When Ni$_3$Bi$_2$ [Ibam, No. 72] is calculated with DFT (r2SCAN), the EFG tensor eigenvalue V$_{zz}$ for Bi is 31.5 ×10²¹ V/m², the Bi quadrupolar asymmetry parameter η$_Q$ is 0.45, the magnitude of C$_Q$(Bi) is 321 MHz and the highest zero-field quadrupole resonance frequency of the Bi nuclei is 52.6 MHz.
When Nb$_4$GeC$_3$ [P6$_3$/mmc, No. 194] is calculated with DFT (r2SCAN), the EFG tensor eigenvalue V$_{zz}$ for Ge is -17.2 ×10²¹ V/m², the Ge quadrupolar asymmetry parameter η$_Q$ is 0.00, the magnitude of C$_Q$(Ge) is 81.4 MHz and the highest zero-field quadrupole resonance frequency of the Ge nuclei is 13.6 MHz.
When alpha-LuAlB$_4$ is calculated with DFT (r2SCAN), the EFG tensor eigenvalue V$_{zz}$ for Lu is -3.81 ×10²¹ V/m², the Lu quadrupolar asymmetry parameter η$_Q$ is 0.59, the magnitude of C$_Q$(Lu) is 321 MHz, the highest zero-field quadrupole resonance frequency of the Lu nuclei is 66.3 MHz, the EFG tensor eigenvalue V$_{zz}$ for Al is 0.74 ×10²¹ V/m² and the Al quadrupolar asymmetry parameter η$_Q$ is 0.12.
We ran r2SCAN+rVV10 on Tl$_3$InS$_3$ [P2$_1$/m, No. 11] and found that its EFG tensor eigenvalue V$_{zz}$ for In is 2.42 ×10²¹ V/m², its In quadrupolar asymmetry parameter η$_Q$ is 0.87, its magnitude of C$_Q$(In) is 45.2 MHz and its highest zero-field quadrupole resonance frequency of the In nuclei is 7.04 MHz.
We ran DFT (r2SCAN) on Ni2HfSi [P63/mmc] and found that its EFG tensor eigenvalue V$_{zz}$ for Ni is -0.69 ×10²¹ V/m², its Ni quadrupolar asymmetry parameter η$_Q$ is 0.00, its magnitude of C$_Q$(Ni) is 2.69 MHz, its highest zero-field quadrupole resonance frequency of the Ni nuclei is 1.34 MHz, its EFG tensor eigenvalue V$_{zz}$ for Hf is -12.6 ×10²¹ V/m² and its Hf quadrupolar asymmetry parameter η$_Q$ is 0.00.
We ran r2SCAN+rVV10 on RbAgB$_2$Cl$_8$ [R-3, No. 148] and found that its EFG tensor eigenvalue V$_{zz}$ for B is -0.104 ×10²¹ V/m², its B quadrupolar asymmetry parameter η$_Q$ is 0.00, its magnitude of C$_Q$(B) is 0.102 MHz and its highest zero-field quadrupole resonance frequency of the B nuclei is 0.051 MHz.
We ran r2SCAN+rVV10 on KNbOCl$_4$ [C2, No. 5] and found that its EFG tensor eigenvalue V$_{zz}$ for K is -0.38 ×10²¹ V/m², its K quadrupolar asymmetry parameter η$_Q$ is 0.45, its magnitude of C$_Q$(K) is 0.552 MHz, its highest zero-field quadrupole resonance frequency of the K nuclei is 0.285 MHz, its EFG tensor eigenvalue V$_{zz}$ for Nb is -11.6 ×10²¹ V/m² and its Nb quadrupolar asymmetry parameter η$_Q$ is 0.14.
We ran DFT (r2SCAN) on CeNi$_2$Ge$_2$ [I4/mmm, No. 139] and found that its EFG tensor eigenvalue V$_{zz}$ for Ni is 0.88 ×10²¹ V/m², its Ni quadrupolar asymmetry parameter η$_Q$ is 0.00, its magnitude of C$_Q$(Ni) is 3.45 MHz, its highest zero-field quadrupole resonance frequency of the Ni nuclei is 1.72 MHz, its EFG tensor eigenvalue V$_{zz}$ for Ge is 8.45 ×10²¹ V/m² and its Ge quadrupolar asymmetry parameter η$_Q$ is 0.00.